r2SCAN+U shifted to the HSE06 gap run on Rb3NiPu2O9 (P-3m1) finished: static refractive index n(0) = 3.03, high-frequency dielectric constant = 9.20, index of refraction at 589 nm = 2.96, optical birefringence (λ → ∞) = 0.929, optical birefringence at 589 nm = 0.049, lowest photon energy with direct absorption coefficient α_dir ≥ 1 μm⁻¹ = 0.51 eV
r2SCAN shifted to the HSE06 gap run on GaMo3S6 (Imm2) finished: static refractive index n(0) = 3.31, high-frequency dielectric constant = 11.0, index of refraction at 589 nm = 3.99, optical birefringence (λ → ∞) = 0.033, optical birefringence at 589 nm = 0.120, lowest photon energy with direct absorption coefficient α_dir ≥ 1 μm⁻¹ = 1.93 eV
r2SCAN+rVV10 shifted to the HSE06 gap run on CsZnNpTe3 (Cmcm) finished: static refractive index n(0) = 2.55, high-frequency dielectric constant = 6.51, index of refraction at 589 nm = 2.67, optical birefringence (λ → ∞) = 0.315, optical birefringence at 589 nm = 0.355, lowest photon energy with direct absorption coefficient α_dir ≥ 1 μm⁻¹ = 1.65 eV
r2SCAN+rVV10 shifted to the HSE06 gap run on C13H18BrNO2 (P-1) finished: static refractive index n(0) = 1.76, high-frequency dielectric constant = 3.09, index of refraction at 589 nm = 1.81, optical birefringence (λ → ∞) = 0.401, optical birefringence at 589 nm = 0.480, ν_d = 18
r2SCAN shifted to the HSE06 gap run on BaGaSnH (P3m1) finished: static refractive index n(0) = 3.77, high-frequency dielectric constant = 14.2, index of refraction at 589 nm = 4.65, optical birefringence (λ → ∞) = 0.845, optical birefringence at 589 nm = 0.751, lowest photon energy with direct absorption coefficient α_dir ≥ 1 μm⁻¹ = 0.85 eV
r2SCAN+rVV10 shifted to the HSE06 gap run on KDySiSe4 (P2_1) finished: static refractive index n(0) = 2.32, high-frequency dielectric constant = 5.40, index of refraction at 589 nm = 2.45, optical birefringence (λ → ∞) = 0.115, optical birefringence at 589 nm = 0.147, ν_d = 14
r2SCAN+rVV10 shifted to the HSE06 gap run on Tl5PaS5 (C2/m) finished: static refractive index n(0) = 2.85, high-frequency dielectric constant = 8.09, index of refraction at 589 nm = 3.30, optical birefringence (λ → ∞) = 0.140, optical birefringence at 589 nm = 0.261, lowest photon energy with direct absorption coefficient α_dir ≥ 1 μm⁻¹ = 2.23 eV
r2SCAN shifted to the HSE06 gap run on Ba4Ru2WO12 (R3m) finished: static refractive index n(0) = 2.46, high-frequency dielectric constant = 6.06, index of refraction at 589 nm = 2.97, optical birefringence (λ → ∞) = 0.098, optical birefringence at 589 nm = 0.113, lowest photon energy with direct absorption coefficient α_dir ≥ 1 μm⁻¹ = 2.10 eV
r2SCAN shifted to the HSE06 gap run on Sr2CdReO6 (C2/m) finished: static refractive index n(0) = 2.20, high-frequency dielectric constant = 4.84, index of refraction at 589 nm = 2.10, optical birefringence (λ → ∞) = 0.074, optical birefringence at 589 nm = 0.257, lowest photon energy with direct absorption coefficient α_dir ≥ 1 μm⁻¹ = 1.48 eV
r2SCAN shifted to the HSE06 gap run on ZrOSe (P4/nmm) finished: static refractive index n(0) = 3.25, high-frequency dielectric constant = 10.5, index of refraction at 589 nm = 3.79, optical birefringence (λ → ∞) = 0.039, optical birefringence at 589 nm = 0.110, lowest photon energy with direct absorption coefficient α_dir ≥ 1 μm⁻¹ = 1.87 eV
r2SCAN shifted to the HSE06 gap with spin–orbit coupling run on TlBi3O4I2 (Amm2) finished: static refractive index n(0) = 2.57, high-frequency dielectric constant = 6.61, index of refraction at 589 nm = 2.96, optical birefringence (λ → ∞) = 0.200, optical birefringence at 589 nm = 0.418, lowest photon energy with direct absorption coefficient α_dir ≥ 1 μm⁻¹ = 2.13 eV
r2SCAN shifted to the HSE06 gap with spin–orbit coupling run on KBiCd2F8 (Pmmm) finished: static refractive index n(0) = 1.65, high-frequency dielectric constant = 2.72, index of refraction at 589 nm = 1.67, optical birefringence (λ → ∞) = 0.022, optical birefringence at 589 nm = 0.024, ν_d = 40